{"compound": "MnP-type NiSi with Cu substituted on Si sites at the (110) twin boundary", "system": "one solute atom per 0.68 nm²", "method": "DFT-PBEsol", "remark": "not checked against measurements", "segregation energy from a substitutional site in bulk NiSi (negative if bound) (most stable site) [eV]": -0.66}
{"compound": "low-density amorphous InGaZnO4 (5.24 g/cm³)", "system": "In atom (bonded to 5 O; 2.67 Å from the defect) at interstitial H (charge -1; as a hydroxyl; nearest metals Zn at 2.4 Å, In at 2.7 Å, Zn at 2.8 Å, In at 2.9 Å and In at 2.9 Å)", "method": "DFT-r2SCAN", "remark": "such values missed their lab check, which had only other elements; a learned potential made the glass; it may ionize in a larger cell; metals trap two of the electrons, and in HSE06 such forms are almost never as stable as charge +1", "quadrupole coupling C_Q of ¹¹⁵In [MHz]": -122, "field-gradient asymmetry η": 0.24}
{"compound": "amorphous SiO2 with 4.1 OH/nm²", "system": "reaction [C4H7O2]* + MoCl5 → Cl* + [C4H7O2]MoCl4 at a full inhibitor layer of butanoic acid (bound by nPrCOOH + OH* → C4H7O2* + H2O; 3.4 per nm²), less one molecule per cell,, 1.45 nm² cell, gas at 10 Pa", "method": "transition-state theory on rev-vdW-DF2//r2SCAN+rVV10", "remark": "not checked against measurements; one patch of a glass that a learned potential made; the slab has a lower form; with estimated vibrations", "log10 of the rate constant of the reaction from the adsorbed state in s⁻¹ (400 °C)": -1.0}
{"compound": "surface reaction BBB_ads → B2_ads + B_ads on single-crystal Ru(0001)", "method": "optB88-vdW//rev-vdW-DF2", "remark": "not checked against measurements", "reaction energy (each species adsorbed separately) [eV]": 0.34}